compound; case; method; remark; ¹⁷O quadrupole coupling constant (C_Q) [MHz]
amorphous InGaZnO4; "O atom (bonded to 1 In, 1 Ga and 2 Zn; to 1 Ga and 2 Zn without the defect; 1.94 Å from the defect) at an O vacancy (charge +2; the missing O was bonded to 2 In and 1 Zn; nearest metals Zn at 2.0 Å, In at 2.1 Å, In at 2.3 Å, Zn at 2.7 Å and Zn at 3.1 Å)"; LAK on r2SCAN geometries; "such values missed their lab check; a learned potential made the glass"; -2.20